crystal  space group  system  theory  remark  result  experiment
IrCoNiAl3  Amm2  (010) surface, 8.2 Å film  v2-sregTM  -  largest atomic spin magnetic moment 0.962 μ_B  -
Ca3SiO  Imma, orthorhombic  arsenic replacing oxygen, 1 of 6 replaced  r²SCAN+D3(BJ)-ATM  -  substitution energy E_sub 6.89 eV  -
W4NbTa  P-1, triclinic  -  PET-OMAD-S (machine-learned potential)  -  atomic volume 16.3 Å3/atom  -
Zr2S  P-3m1, trigonal  -  GFN1-xTB (tight binding)  -  electronic DOS in a window of about ±0.4 eV centered on the Fermi energy 4.108 states/eV per atom  -
Cu4Au3Rh  C2/m, monoclinic  (100) surface plane, 6.0 Å thin film  N12  doubtful: it includes the strain energy of another functional's geometry  surface energy per unit area 1.48 J/m2  -
MnBa3Sb2O9  P-3m1, trigonal  bismuth replacing antimony, 1 of 4 replaced  PBEsol+DMFT  -  maximum long-time d-shell magnetic moment in the paramagnetic phase 4.765 μ_B; maximum equal-time d-shell moment 4.789 μ_B  -
TaLiO3  Cmcm, orthorhombic  fluorine replacing oxygen (next to 2 Li and 1 Ta), 1 of 18 replaced  HSE06@PBE  -  calculated maximum gap around the Fermi energy 4.283 eV; calculated energy gap between occupied and unoccupied states 0.993 eV; net spin magnetization integrated over the cell 1 μ_B; largest atomic spin magnetic moment 0.262 μ_B  undoped TaLiO3 (R3c): band gap 4.7 eV
TiTa3C4  I4/mmm, tetragonal  hafnium replacing titanium, 1 of 4 replaced  GGA-PBEsol  -  electronic DOS in a window of about ±0.4 eV centered on the Fermi energy 0.306 states/eV per atom  -
Cu2CdSnSe2Te2  Fmm2  As substituting for Te, 1 in 8  rev-vdW-DF2  doubtful: it includes the strain energy of another functional's geometry  substitution energy E_sub 0.56 eV  -
SnAu2BaS4  I222, orthorhombic  chlorine replacing sulfur, 1 of 16 replaced  HSE06 hybrid DFT  -  calculated energy gap between occupied and unoccupied states 0.903 eV; net spin magnetization integrated over the cell 1 μ_B; largest atomic spin magnetic moment 0.199 μ_B  -
BiLaCa2O6  R-3, rhombohedral  -  r2SCAN meta-GGA  -  calculated band gap 2.88 eV  -
monoclinic NbDyO4  -  -  r2SCAN meta-GGA  -  net magnetization 0.83 μB/atom  -
chalcopyrite ZnGeAs2  I-42d, tetragonal  tantalum replacing zinc, 1 of 8 replaced  r²SCANh  -  calculated energy gap between occupied and unoccupied states 0.000 eV  -
HfGa2-type Al2Ti  -  silver replacing titanium, 1 of 8 replaced  HSE06 hybrid DFT  -  electronic DOS in a window of about ±0.4 eV centered on the Fermi energy 0.321 states/eV per atom  -
RhZrAs  Pnma, orthorhombic  (010) surface plane, 5.9 Å thin film  r2SCAN meta-GGA  -  ⟨d_NN⟩ 2.528 Å; film thickness (nucleus to nucleus) 4.217 Å; minimum distance between any two atoms 2.317 Å  -
Al3P2Sb  Imm2, orthorhombic  neutral phosphorus monovacancy, cell size N_atoms = 54  AM05  -  calculated energy gap between occupied and unoccupied states 0.000 eV  -